{"compound": "single interstitial Cu atom in a-Y2O3", "system": "charge +1, mean over cells' lowest sites", "method": "DFT-r2SCAN", "remark": "a learned potential made the glass", "net atomic charge of Cu from Bader analysis [e]": 0.52, "total magnetic moment [μB]": 0}
{"compound": "amorphous InGaZnO4 of low density (5.24 g/cm³)", "system": "O atom (bonded to 2 In, 1 Ga and 1 Zn; 2.63 Å from the defect) at an O vacancy holding one H (charge +1; as H on metal; the missing O was bonded to 2 In and 2 Zn; nearest metals In at 2.0 Å, Zn at 2.2 Å, In at 2.2 Å, Zn at 2.3 Å and Ga at 3.4 Å)", "method": "HSE06 on r2SCAN geometries", "remark": "such values missed their lab check; a learned potential made the glass", "¹⁷O quadrupolar coupling constant C_Q [MHz]": 2.39}
{"compound": "gaseous ZrCp2Me⁻", "system": "singlet, anion of: bis(cyclopentadienyl)(methyl)zirconium", "method": "B2GP-PLYP-D3(BJ)//ωB97X-D3(BJ)", "remark": "a ground state's spin is unsure", "electronic energy of the triplet state with respect to the singlet state [eV]": 0.11}
{"compound": "gas-phase dissociation SiCl3(StBu) → SiCl2(StBu) + Cl", "method": "B2GP-PLYP-D3(BJ)//ωB97X-D3(BJ)", "remark": "not checked against measurements", "bond dissociation energy D_0 [eV]": 4.54}
{"compound": "bare tungsten(110)", "system": "benzotriazole adsorbed, 1.13 nm² cell", "method": "r2SCAN+rVV10", "shortest adsorbate–surface C–W distance (C of the adsorbate, W of the surface) [Å]": 2.20, "shortest adsorbate–surface N–W distance (N of the adsorbate, W of the surface) [Å]": 2.17, "relative lengthening of the adsorbate's most stretched N-N bond on adsorption [%]": 13, "Bader net charge of the adsorbate [e]": -1.95}
{"compound": "TiN(111), with a full layer of F in the places of the next N", "system": "reaction Mo(CO)6 → Mo(CO)5* + CO, 0.93 nm² cell, gas at 10 Pa", "method": "transition-state theory on optB88-vdW//r2SCAN+rVV10", "remark": "r2SCAN+rVV10 missed its lab check on sticking probabilities; the saddle may be that of another motion", "log₁₀ of the net reaction rate per surface site (s⁻¹) at 150 °C, side reactions ignored": -11.7, "log₁₀ of the net reaction rate per surface site (s⁻¹) at 250 °C, side reactions ignored": -9.2, "log₁₀ of the net reaction rate per surface site (s⁻¹) at 350 °C, side reactions ignored": -7.5, "log₁₀ of the net reaction rate per surface site (s⁻¹) at 450 °C, side reactions ignored": -6.3}
{"compound": "rearranged bare β-Ga2O3(010) after HCl adsorption to a coverage of 5.1 nm⁻²", "system": "reaction HCl(g) → HCl(surface, split or whole), 1.37 nm² cell", "method": "HSE06//r2SCAN+rVV10", "remark": "not checked against measurements; a rebuilt layer, which a real surface needn't reach", "average reaction energy from zero to this coverage [eV]": -1.87, "mean differential reaction energy over the coverage step from 2.9 per nm² to this coverage [eV]": -1.34}
{"compound": "monoclinic hafnia", "space_group": "P2_1/c, no. 14", "system": "Si on the Hf site next to C on the O site, charge +4, at a 3-fold site of O, C1 symmetry, local vibrational mode: the 3rd highest of 3", "method": "DFT-r2SCAN", "remark": "its lab check passed, but had no case like this; may lie within the host's longitudinal optical band", "harm. freq. [1/cm]": 865, "vibrational frequency in the harmonic approximation with the defect's C labelled as ¹³C rather than ¹²C [1/cm]": 860, "wavenumber ν̃ in the harmonic approximation (Si-30 replacing Si-28 on the defect's Si site) [1/cm]": 860}
{"compound": "mono-F-terminated Si(100)-(2×1) (one F bonded to each dimer atom)", "system": "etch step (*Ge)(*Si)SiF2 + HF(g) → (*Si)SiF3 + *GeH (HF breaking the Si-Ge back bond; once the site has reacted with 1 F2; Ge in place of one of the site's Si neighbours), 1.18 nm² cell", "method": "ωB97M-V//r2SCAN+rVV10", "remark": "not checked against measurements", "initial-state adsorption energy E_ads (negative values indicate binding) [eV]": -0.35, "ΔE_rxn (separated reactants → product) [eV]": -1.16}
{"compound": "Ce-doped polar orthorhombic HfO2 (Pca2₁) with Ce on 6.25% of cation sites", "system": "(111) film at -2% biaxial strain, one quasi-random Hf30Ce2O64 cell", "method": "r2SCAN+rVV10", "average transverse effective charge Z*T of Ce [e]": 5.50, "average transverse effective charge Z*T of Hf [e]": 5.24, "average transverse effective charge Z*T of O [e]": -2.63}
{"compound": "gaseous WBr5⁻", "system": "triplet, anion of: tungsten pentabromide", "method": "PBE0-D3(BJ)//ωB97X-D3(BJ)", "remark": "the singlet is spin-contaminated, so the true gap is probably about twice this", "ΔE(triplet → singlet) excluding zero-point energy [eV]": 0.34}
{"compound": "gas-phase dissociative ionization e⁻ + PMe2(SMe) → PMe(SMe)⁺ + CH3 + 2 e⁻", "method": "B2GP-PLYP-D3(BJ)//ωB97X-D3(BJ)", "remark": "not checked against measurements", "thermochemical reaction threshold ΔE(0 K) [eV]": 9.88}